| Compound | Symmetry | Case | Method | Remark | Result |
|---|---|---|---|---|---|
| Si-I | - | hydrogen in an interstitial position (Hᵢ), energetically preferred configuration in each charge state | HSE06 | - | ΔE^f (q = -1, EF = Ev, hydrostatic, ΔV/V0 = -1.5%) 1 meV; ΔE^f (q = -1, EF = Ev, hydrostatic, ΔV/V0 = +1.5%) -3 meV; E_f(ε) − E_f(0) for charge state q = -1 with EF at the VBM, biaxial strain ε = -2% in the (001) plane, most favorable orientation -104 meV; E_f(ε) − E_f(0) for charge state q = -1 with EF at the VBM, biaxial strain ε = +2% in the (001) plane, most favorable orientation -185 meV; E_form(ε = -1%) − E_form(ε = 0), uniaxial σ ∥ [110], q = -1, EF = EV, lowest-energy orientation -83 meV; E_form(ε = +1%) − E_form(ε = 0), uniaxial σ ∥ [110], q = -1, EF = EV, lowest-energy orientation -50 meV |
| zinc-blende AlSb | - | beryllium replacing aluminum (BeAl), defect charge -1, concentration 1e20 cm⁻³, carrier-phonon scattering not included | r2SCAN + T-matrix and Boltzmann transport | this method missed its lab check on dopants that give free carriers; the defect's scattering is probably a little low | average phonon-defect relaxation rate 1/τ at 0.5 THz, force-constant change only 0.0021 ns⁻¹; average phonon-defect relaxation rate 1/τ at 1 THz, force-constant change only 0.056 ns⁻¹; average phonon-defect relaxation rate 1/τ at 1.5 THz, force-constant change only 0.69 ns⁻¹; average phonon-defect relaxation rate 1/τ at 2 THz, force-constant change only 5.8 ns⁻¹; average phonon-defect relaxation rate 1/τ at 3 THz, force-constant change only 7.2 ns⁻¹ |
| fcc Ir | - | diffusion of the Sn(Ir)-V(Ir) complex, path: the lowest for long-range travel | RPBE | the same calculation in PBEsol missed its lab check | activation volume for migration (positive when the barrier increases with pressure) 3.5 Å³; minimum ∂Em/∂ε_biax over orientations, (111) plane, tensile strain positive -142 meV/%; strain derivative of the migration barrier for biaxial strain in the (111) plane (tensile positive), maximum over orientations -88 meV/%; lower limit over orientations of the slope of hopping barrier versus tensile strain, uniaxial loading along [100] -161 meV/%; upper limit over orientations of the slope of hopping barrier versus tensile strain, uniaxial loading along [100] 32 meV/% |
| 3C-SiC | F4̄3m | aluminum replacing silicon (AlSi), in the q = -1 charge state | PBEsol | - | nearest-neighbor Al–C distance (4 C atoms) 1.97 Å; harmonic aluminum–carbon stretch constant for the 4 closest carbon atoms 8.8 eV/Å² |
| gas-phase silylation Ru(C2H5)Cp(CO)2 + SiHCl3 → Ru(SiCl3)Cp(CO)2 + C2H6 | - | - | ωB97M-V//ωB97X-D3(BJ) | not checked against measurements; part of the path wasn't followed, so the barrier may be higher | enthalpy barrier at 298 K with respect to the free reactants on the singlet potential energy surface 143.2 kJ mol⁻¹ |
| GaAs (F-43m) with Si on 3.12% of the Ga sites (6.9×10²⁰ cm⁻³) | - | periodic array of neutral dopants, at the undoped r2SCAN lattice, no spin-orbit coupling | TASK on r2SCAN geometries | the same calculation in HSE06 missed its lab check | calculated dopant-induced band-gap change ΔEg between host-derived band edges -0.066 eV |
| amorphous SiO2 with 4.1 OH per nm² | - | RuO4 adsorbed on a full inhibitor layer of butyltrihydroxysilane (bound by Si(nBu)(OH)3 + H* → SiC4H11O2* + H2O; 2.8 per nm²), less one molecule per cell,, 1.45 nm² cell, gas at 10 Pa | transition-state theory on rev-vdW-DF2//r2SCAN+rVV10 | not checked against measurements; one patch of a glass that a learned potential made; the slab has a lower form; with estimated vibrations | log10(θ) at adsorption-desorption equilibrium for the intact molecule, 250 °C, reactions ignored -7.2 |
| decomposition of surface-bound CH₃I to surface-bound CH₃ and iodine adatom on Co(0001) | - | - | harmonic transition-state theory on optB88-vdW//rev-vdW-DF2 | the same calculation in rev-vdW-DF2 missed its lab check on barriers | log10 of the rate constant of the forward reaction in s⁻¹ at 200 °C 10.6; log10 of the rate constant of the forward reaction in s⁻¹ at 300 °C 11.2; log10 of the rate constant of the forward reaction in s⁻¹ at 400 °C 11.7; log10 of the reverse reaction rate per site in s⁻¹ at unit coverages and 300 °C -1.7; log10 of the reactive sticking coefficient at 300 °C 0.0 |
| Na + In system (two neutral atoms in free space) | - | lowest-energy state found, classical scattering from the repulsive branch, as a function of c.m. collision energy | scalar-relativistic LDA | not checked against measurements | σMT(E = 100 eV) 3.55 Å²; σMT(E = 300 eV) 2.13 Å²; σMT(E = 1000 eV) 1.04 Å²; σMT(E = 3000 eV) 0.494 Å² |
| wurtzite AlN with 12.5% Ga and 12.5% Y on the cation sublattice | - | unstressed, disorder represented by a single Al₃₆Ga₆Y₆N₄₈ quasirandom cell | LDA | the same calculation in r2SCAN+rVV10 missed its lab check | thickness-extensional coupling factor squared, k_t² 9.8 % |
| amorphous In-Zn oxide (In:Zn = 1:1) | - | In atom (bonded to 5 O; to 6 O without the defect; 2.69 Å from the defect) at an O vacancy (charge 0; the missing O was bonded to 3 In; nearest metals In at 1.8 Å, In at 1.9 Å, In at 2.7 Å, Zn at 3.0 Å and Zn at 3.3 Å) | r2SCAN | not checked against measurements; a learned potential made the glass; with the core hole its sign may differ | initial-state contribution to the In 1s binding energy shift from the average over In atoms in the defect-free film 0.16 eV; change in the atom's initial-state In 1s binding energy on introducing the defect 0.27 eV |
| Ti_i (intralayer) in free-standing monolayer 2H-MoSe₂ | - | - | r2SCAN+rVV10 + SOC | the same atoms are lower as another defect; such values missed their lab check | transition level ε(+1/0) measured from the VBM -0.04 eV; transition level ε(+1/0) measured down from the CBM 1.50 eV; (+1/0) charge transition level relative to the vacuum level -5.52 eV; transition level ε(0/-1) measured from the VBM 1.47 eV; transition level ε(0/-1) measured down from the CBM -0.01 eV; (0/-1) charge transition level relative to the vacuum level -4.01 eV |
| MoCl₃* dissociation to MoCl₂* + Cl* over the hexagonal MoSi₂(101̄1) surface with Si termination | - | - | harmonic transition-state theory on rev-vdW-DF2 | this method missed its lab check on barriers; a bond is so stretched that an adsorbate may be little more than its pieces; no saddle, as the path falls straight to the products | log10 of the reverse reaction rate per site in s⁻¹ at unit coverages and 300 °C 5.2 |
| wurtzite GaN with 33.3% Zn and 16.7% Nb on the cation sublattice | - | unstressed, disorder represented by a single Ga₂₄Zn₁₆Nb₈N₄₈ quasirandom cell | r2SCAN | the same calculation in HSE06 missed its lab check | calculated band-gap energy (counting any defect levels) 1.03 eV |
| interstitial O near the interface of amorphous Al2O3 on amorphous InGaZn4O7 | - | 2.3 Å into the amorphous Al2O3 from interface 2, bonded to 3 Al at charge 0, bonded to 3 Al at charge -2, Fermi level at the VBM of amorphous InGaZn4O7, against O2 molecules | HSE06 | one site in one model; the defect moves or rebonds away from this site; not checked against measurements | formation energy, charge state 0 0.67 eV |
| hydroxylated rutile SnO2(110), with 4.7 terminal OH and 4.7 bridging OH per nm², after adsorbing 4.7 HF per nm² | - | 1.29 nm^2 surface supercell | r2SCAN+rVV10 | sensitive to the slab's thickness | vacuum-level shift ΔE_vac from the unmodified surface, with the slab-interior potential as reference -0.14 eV |
| bare Mo(110) | - | reaction MoCl5 → MoCl4* + Cl* at a full inhibitor layer of benzotriazole (bound by benzotriazole → C6H5N3*; 2.0 per nm²), 1.54 nm² cell, gas at 10 Pa | transition-state theory on optB88-vdW//r2SCAN+rVV10 | not checked against measurements; an upper limit; the inhibitors move aside, over an unknown barrier; with estimated vibrations | lg of the reactive collision probability at the surface at 400 °C 0.0 |
| amorphous InGaZnO₄ with an amorphous Al₂O₃ overlayer | - | Zn atom (bonded to 3 O at 1.89 to 2.07 Å and 1 F at 2.09 Å; bonded to the added F; 1.8 Å into the amorphous InGaZnO4 from the interface) at an O vacancy with added F (charge +1; 2.3 Å into the amorphous InGaZnO4 from the interface) in a stack | HSE06 ΔSCF | atoms' shifts narrowly missed their lab check; one small model of the interface | Zn 2p binding energy shift with respect to the same atom without the defect 0.66 eV |
| the reaction CH3CH2I* → CH2CH2I* + H* on Ru(0001) precovered with 1.9 (EtCp) per nm² | - | 1.59 nm² cell | RPBE//rev-vdW-DF2 | the saddle is mainly another motion than the bond's breaking; a reactant or product has no intact minimum; the clean surface's cell may differ in width; the clean surface's value is doubtful; further bonds break past the saddle | ETS(covered) − ETS(clean), both relative to the gas phase 0.31 eV |
| Rh | Fm3̄m | nickel impurity atom on the (111) facet, Ni dopant occupying a surface Rh lattice site in the middle of the terrace, one dopant per 8.0 Å step length, non-reconstructed (332) vicinal slab, 12.3 Å terraces, close-packed B-step with a triangular microfacet | PBEsol | converged only to about 0.04 eV | work-function shift Δφ with respect to the clean surface 0.09 eV |
| monoclinic HfO₂ | - | gold replacing hafnium (AuHf), under the most favourable growth conditions for the dopant, Δμ_Au = 0 eV and Δμ_Hf = -9.21 eV relative to the elemental phases | r2SCAN with HSE06 band edges | not checked against measurements | ΔEf(q = +1) with the Fermi energy at the VBM 2.34 eV; ΔEf(q = 0) with the Fermi energy at the VBM 4.00 eV; ΔEf(q = -1) with the Fermi energy at the VBM 5.24 eV; ΔEf(q = -2) with the Fermi energy at the VBM 8.51 eV; ΔEf(q = -3) with the Fermi energy at the VBM 12.00 eV; energy of defect formation with the Fermi level at the gap centre 2.40 eV |
| wurtzite ZnO with 33.3% Mg on the cation sublattice | - | film orientation (0001), -1% biaxial strain, Zn₃₂Mg₁₆O₄₈ simulation cell, one quasi-random structure | PBEsol | not checked against measurements | thickness-extensional coupling factor squared, k_t² 8.4 % |
| ScPdGa | Pnma | relaxed using the r2SCAN functional, b the shortest axis and c the longest | r2SCAN | - | average Fermi velocity 5.73 ×10⁵ m/s |
| a-Ga-Zn-O (Ga:Zn = 1:2) containing an O_i defect | - | site whose relaxed q = 0 state is a peroxy group, bonds in Å: first O to Ga 1.90 and Zn 2.08, second O to Zn 1.92 and 1.98 | HSE06 | a learned potential made the glass; not checked against measurements, and a related check on crystals missed; the RPA puts such levels lower in energy; one site in one model | transition level ε(0/-2) measured down from the CBM 1.05 eV |
| 3-atom In cluster on TiN(111) terminated by a complete O layer at the positions of the next N layer | - | most stable cluster geometry obtained, surface reaction not included | r2SCAN+rVV10 | this method missed its lab check; an idealized termination | energy per atom to break the cluster up completely into isolated adatoms on the surface -0.18 eV; energy to remove one atom from the cluster as an isolated adatom -0.31 eV; energy released per atom on forming the adsorbed cluster from free gas-phase atoms (positive if exothermic) 2.58 eV |
| MgAl₂O₄ spinel | - | germanium replacing aluminum (GeAl), each chemical potential set to the energy per atom of the pure element | HSE06 | not checked against measurements | energy of defect formation with the Fermi level at the gap centre 4.19 eV; q minimizing the formation energy E_f(q) at EF = Eg/2 above the VBM 1 e; ΔEf(q = +1) with the Fermi energy at the VBM 0.60 eV; ΔEf(q = -1) with the Fermi energy at the VBM 11.57 eV |
| gas-phase reaction W(CO)5(SMe2) → W(CO)4(SMe2) + CO | - | - | a collision-limit estimate on ωB97M-V//PBE0-D3(BJ) | not checked against measurements | upper bound on log10(k∞/s⁻¹) at 200 °C -0.5; upper bound on log10(k∞/s⁻¹) at 300 °C 2.8; upper bound on log10(k∞/s⁻¹) at 400 °C 5.1 |
| Ni(PF3)3 adsorbed on Ni/Si-terminated NiSi(111) precovered with 13.0 Si per nm² | - | 1.54 nm² cell | rev-vdW-DF2 | this method missed its lab check on clean surfaces; the search may have missed a lower arrangement of the layer | E_f (vs. Ni(s), HF(g), PH₃(g), H₂(g)) -6.81 eV; ΔE_ads relative to the clean surface (positive = weaker adsorption) 0.16 eV |
| α-Al₂O₃ | - | iridium replacing aluminum (IrAl), total spin moment of 1 μB in the -1 charge state and 2 μB in the -2 charge state | HISS | one charge is never the lowest (negative U); the spin is unsure; such values missed their lab check | 1D effective phonon energy ħΩ, charge -1, -1/-2 CCD 42 meV; energy released on relaxing charge state -2 from the equilibrium geometry of charge state -1 to its own 1.95 eV; S (q = -2, from the q = -1 geometry) 47; 1D effective phonon energy ħΩ, charge -2, -1/-2 CCD 36 meV |
| La,Ti-codoped polar orthorhombic (Pca2_1) ZrO₂ with La on 12.5% and Ti on 6.25% of the cation sites and compensating vacancies on 3.12% of the O sites | - | unstressed, disorder represented by a single Zr₂₆La₄Ti₂O₆₂ quasirandom cell | r2SCAN+rVV10 | the polar phase is strongly distorted | ρ 5.969 g/cm3; effective phonon frequency of the polar modes 233 cm^-1 |
| interstitial H in amorphous In-Ga-Zn oxide (In:Ga:Zn = 1:4:1) | - | 174-atom sample no. 4, Fermi level at the conduction band minimum, against ½H2 | DD-PBE0 | a learned potential made the glass; the activation energy is too high, to judge by measurements | sum of the lowest formation energy and the long-range migration barrier, charge +1 1.11 eV |
| self-trapped holes (peroxide, charge state +2) in amorphous In-Ga-O (In:Ga = 1:1) | - | charge +2, as a peroxide ion, with O bonded to In at 2.23 Å, and O bonded to Ga at 1.88 Å, Ga at 1.98 Å | r2SCAN | a learned potential made the glass | bond length d(O-O) 1.501 Å; ω_max of the defect (harmonic, host fixed) 811 cm^-1; Bader charge averaged over those O atoms -0.69 e |